non-resonant production of the In⁺/S⁻ ion pair by electron impact on gaseous InS was studied in CCSD(T)//ωB97X-D3(BJ) (remark: not checked against measurements), where its thermochemical threshold E$_{th}$(0 K) equals 6.71 eV.

Within ωB97M-V//ωB97X-D3(BJ), the gas-phase ion-pair formation e⁻ + CHCl=CHCl → CHCl⁺ + CHCl⁻ + e⁻ (parent molecule: (Z)-1,2-dichloroethylene) (remark: not checked against measurements) is found to have a thermochemical threshold E$_{th}$(0 K) of 14.46 eV.

the gas-phase dissociative electron attachment e⁻ + SnMe(SiH3) → SnMe + SiH3⁻ was studied in B2GP-PLYP-D3(BJ)//ωB97X-D3(BJ) (remark: not checked against measurements), where its thermochemical threshold E$_{th}$(0 K) equals 0.96 eV.

the gas-phase dissociative ionization e⁻ + benzotriazole → C6H4N3⁺ (SMILES c1ccc2c(c1)[N]N=N2) + H + 2 e⁻ was studied in PBE0-D3(BJ)//ωB97X-D3(BJ) (remark: a ground state's spin is unsure), where its thermochemical threshold E$_{th}$(0 K) equals 13.66 eV.

Within B2GP-PLYP-D3(BJ)//ωB97X-D3(BJ), the gas-phase dissociative electron attachment e⁻ + AlMe2(SiCl3) → AlMe(SiCl3) + CH3⁻ (remark: not checked against measurements) is found to have a thermochemical threshold E$_{th}$(0 K) of 3.43 eV.

dissociative electron attachment to gas-phase Si$_2$HCl$_5$ yielding Cl⁻ and SiHCl$_2$SiCl$_2$ (parent molecule: pentachlorodisilane) was studied in PBE0-D3(BJ)//ωB97X-D3(BJ) (remark: not checked against measurements), where its thermochemical threshold E$_{th}$(0 K) equals 0.96 eV.

Within ωB97M-V//ωB97X-D3(BJ), the gas-phase dissociative ionization e⁻ + NiCpF → NiF⁺ + Cp + 2 e⁻ (remark: not checked against measurements) is found to have a thermochemical threshold E$_{th}$(0 K) of 12.78 eV.

Within r2SCAN-D4//ωB97X-D3(BJ), the gas-phase ion-pair formation e⁻ + TiF4(NHMe2) → TiF4⁻ + HNMe2⁺ + e⁻ (remark: not checked against measurements) is found to have a thermochemical threshold E$_{th}$(0 K) of 7.76 eV.

Within PBE0-D3(BJ)//ωB97X-D3(BJ), the gas-phase ion-pair formation e⁻ + GaBrI → GaI⁺ + Br⁻ + e⁻ (remark: not checked against measurements) is found to have a thermochemical threshold E$_{th}$(0 K) of 7.54 eV.

Within PBE0-D3(BJ)//ωB97X-D3(BJ), dissociative attachment of a free electron to an isolated AgCl molecule to form Ag⁻ and Cl (remark: not checked against measurements) is found to have a thermochemical threshold E$_{th}$(0 K) of 1.98 eV.

Within CCSD(T)//ωB97X-D3(BJ), O⁻ formation from gaseous TeOCl by electron-induced ion-pair dissociation, leaving TeCl⁺ (remark: not checked against measurements) is found to have a thermochemical threshold E$_{th}$(0 K) of 11.09 eV.

Within B2GP-PLYP-D3(BJ)//ωB97X-D3(BJ), the gas-phase dissociative ionization e⁻ + GaFI → GaI + F⁺ + 2 e⁻ (remark: not checked against measurements) is found to have a thermochemical threshold E$_{th}$(0 K) of 20.64 eV.

the gas-phase ion-pair formation e⁻ + ScCl2(NEtMe) → ScCl2⁻ + NEtMe⁺ (rearranged) + e⁻ was studied in r2SCAN-D4//ωB97X-D3(BJ) (remark: not checked against measurements), where its thermochemical threshold E$_{th}$(0 K) equals 7.71 eV.

Within r2SCAN-D4//ωB97X-D3(BJ), the gas-phase dissociative ionization e⁻ + AuCl(PMe3) → Au(PMe3) + Cl⁺ + 2 e⁻ (remark: not checked against measurements) is found to have a thermochemical threshold E$_{th}$(0 K) of 17.69 eV.

Within PBE0-D3(BJ)//ωB97X-D3(BJ), the gas-phase dissociative electron attachment e⁻ + n-C5H12 → nBu⁻ + CH3 (parent molecule: pentane) (remark: not checked against measurements) is found to have a thermochemical threshold E$_{th}$(0 K) of 3.83 eV.

the gas-phase dissociative electron attachment e⁻ + AlMe3(NCMe) → AlMe2(NCMe) + CH3⁻ (NCMe: acetonitrile) was studied in CCSD(T)//ωB97X-D3(BJ) (remark: not checked against measurements), where its thermochemical threshold E$_{th}$(0 K) equals 3.19 eV.

Within CCSD(T)//ωB97X-D3(BJ), the gas-phase electron-impact dissociative ionization e + SiHCl$_2$Br → SiCl$_2$Br⁺ + H + 2e (remark: not checked against measurements) is found to have a thermochemical threshold E$_{th}$(0 K) of 11.62 eV.

the gas-phase dissociative ionization e⁻ + SnCl2(NMe2)2 → SnCl(NMe2)2⁺ + Cl + 2 e⁻ was studied in r2SCAN-D4//ωB97X-D3(BJ) (remark: not checked against measurements; a ground state's spin is unsure), where its thermochemical threshold E$_{th}$(0 K) equals 10.62 eV.

the gas-phase dissociative electron attachment e⁻ + Zn(SiMe3) → Zn + SiMe3⁻ was studied in B2GP-PLYP-D3(BJ)//ωB97X-D3(BJ) (remark: not checked against measurements), where its thermochemical threshold E$_{th}$(0 K) equals -0.18 eV.

the gas-phase electron-impact dissociative ionization e + AlHF$_2$ → AlHF⁺ + F + 2e was studied in CCSD(T)//ωB97X-D3(BJ) (remark: not checked against measurements), where its thermochemical threshold E$_{th}$(0 K) equals 14.54 eV.

the gas-phase dissociative electron attachment e⁻ + GeMe2 → GeMe + CH3⁻ was studied in ωB97M-V//ωB97X-D3(BJ) (remark: not checked against measurements; a structure keeps a stray imaginary mode), where its thermochemical threshold E$_{th}$(0 K) equals 2.68 eV.

Within PBE0-D3(BJ)//ωB97X-D3(BJ), the gas-phase dissociative ionization e⁻ + AlH(OSiMe3) → AlH⁺ + OSiMe3 + 2 e⁻ (remark: not checked against measurements) is found to have a thermochemical threshold E$_{th}$(0 K) of 12.38 eV.

Within r2SCAN-D4//ωB97X-D3(BJ), dissociative electron attachment to gas-phase TeI$_4$ yielding I⁻ and TeI$_3$ (remark: not checked against measurements) is found to have a thermochemical threshold E$_{th}$(0 K) of -1.96 eV.

the gas-phase dissociative ionization e⁻ + CuCp(NMe3) → CuCp⁺ + NMe3 + 2 e⁻ was studied in r2SCAN-D4//ωB97X-D3(BJ) (remark: not checked against measurements), where its thermochemical threshold E$_{th}$(0 K) equals 9.13 eV.